Ir2In3(0001) slab (P-3m1), 22.0-Å-thick slab / HSE / calculated energy band gap 0.00 eV
trirutile NiTa2O6, Sc dopant on a Ta site, sublattice concentration 1/8 / r²SCAN / calculated largest spacing between adjacent energy levels near the Fermi level 0.721 eV / calculated energy separation between the highest filled and lowest empty states 0.165 eV
rock-salt SrSe (Fm-3m) / GGA-PBEsol / ⟨ε_∞⟩ 5.413 / n_avg (long-wavelength limit, mean over directions) 2.326 / refractive index difference n_e − n_o 0.000 [measured: electronic permittivity = 4.8 (rock-salt), refractive index = 2.22 (at 589 nm)]
TiGa2F8(010) slab (C2/m), 10.3-Å-thick slab / HSE / calculated energy band gap 2.41 eV
Sc3Pd2Ni (P-3m1), (10-10) surface, 11.8 Å film / HSE / work function φ 3.25 eV
HfSe4 (P4/mcc) / r2SCAN+SOC / N(E) within ~0.4 eV of E_F 0.111 states/eV per atom
Y6In2NO (Fm-3m), neutral In vacancy, 40-atom supercell / GGA-PBEsol / N(E) within ~0.4 eV of E_F 0.596 states/eV per atom
PbF3(001) slab (Fm-3m), 4.5-Å-thick slab / HSE / conduction band minimum below the vacuum level 4.73 eV
La2Ni4GeP3 (Cmm2) / GAM / N(E) within ~0.4 eV of E_F 0.567 states/eV per atom
Ca3YAu4 (Im-3m), Na dopant on a Ca site, sublattice concentration 1/12 / MACE-MPA-0 (machine-learned potential) / substitutional energy 0.90 eV
NbCoGe (F-43m), W substituting for Nb, 1 in 8 / WC (remark: doubtful) / total spin moment per cell 0.000 Bohr magnetons / highest spin magnetic moment among all atomic sites 0.000 Bohr magnetons
ordered Ta0.5Nb0.5W0.5Mo0.5(110) slab (P4mm), 9.0-Å-thick slab / GGA-PBEsol / calculated energy band gap 0.00 eV
Hf4TaC5 (R-3m) / revTPSS / N(E) within ~0.4 eV of E_F 0.200 states/eV per atom
Zr2NbAg, (110)-cut slab, t ≈ 7 Å, outermost Ag atoms replaced with Au / GGA-PBEsol / average nearest-neighbor distance 2.853 angstrom / vertical height h between the lowest and highest atoms 4.790 angstrom / substituent–host nearest-neighbor distance in the film 2.849 angstrom
ordered YPt2In0.5Ga0.5(10-10) slab (P-3m1), 7.7-Å-thick slab / r2SCAN+D3(BJ) / calculated energy band gap 0.00 eV
Pd6Cu2Ge (C2/m) / GGA-PBEsol (remark: without LO-TO splitting) / ω_max(Γ) 241 1/cm
Zr3SSe3Te2 (P3m1) / HSE06+D3(BJ) / N(E) within ~0.4 eV of E_F 0.148 states/eV per atom
V2PtSi2 (P4/mbm), Cr dopant on a vanadium site, sublattice concentration 1/12 / r²SCAN (remark: doubtful) / N(E) within ~0.4 eV of E_F 0.587 states/eV per atom / DOS spin polarization near E_F 0.56 % / total spin moment per cell 1.911 Bohr magnetons / highest spin magnetic moment among all atomic sites 2.929 Bohr magnetons
W2Si10C11N (P1) / GGA-PBEsol / N(E) within ~0.4 eV of E_F 0.415 states/eV per atom
Sc2Ge (P4/nmm), (100) surface, 10.1 Å film / HSE03 / N(E) within ~0.2 eV of E_F 0.632 states/eV per atom
SrAu3Zn2 (P6/mmm), Li dopant on a Zn site, 8.33% Li doping / BEEF-vdW / N(E) within ~0.4 eV of E_F 0.387 states/eV per atom
Ti2Al (P-62m), neutral Ti vacancy (next to 6 Al and 6 Ti), aluminum-rich, 36 atoms/cell / GGA-PBEsol / E_form 2.47 eV
Y2Ni3 (Cmce) / GGA-PBEsol / N(E) within ~0.2 eV of E_F 0.725 states/eV per atom
Mg5PdAg4 (P4/mmm) / HSE / calculated energy band gap 0.00 eV
La2Ag4AlCdIn2 (P4mm) / vdW-DF3-opt1 (remark: doubtful: the cell and its end members may not have kept one structure) / mixing enthalpy with respect to P4/mmm LaAg2AlIn and P4/mmm LaAg2CdIn 1.894 meV per atom
CuAgCdGeSe2Te2 (P1) / HSE / mixing enthalpy with respect to C2 Ag2CdGeSe2Te2 and C2 Cu2CdGeSe2Te2 1.848 meV per atom
WGe2 (I4/mmm), Pt dopant on a W site, sublattice concentration 1/9 / r²SCAN / substitutional energy 0.97 eV
Ag2HgBr4 (I-42m) / r²SCAN / calculated lowest direct bandgap 1.466 eV
ordered In0.5Al0.5P0.5As0.5(100) slab (Pmn21), 4.1-Å-thick slab / WC / conduction band minimum below the vacuum level 3.77 eV
WMo3S2Te6 (Pm), Bi substituting for Mo (site 3 of 3), 1 in 6 / rVV10 / substitutional energy 2.06 eV
RbHSeO4 (P1), F dopant on an O site (site 5 of 12), 8.33% F doping / r²SCAN / total spin moment per cell 1 Bohr magnetons / highest spin magnetic moment among all atomic sites 0.221 Bohr magnetons
Ni2SnSb (P-6m2) / HSE / calculated energy band gap 0.00 eV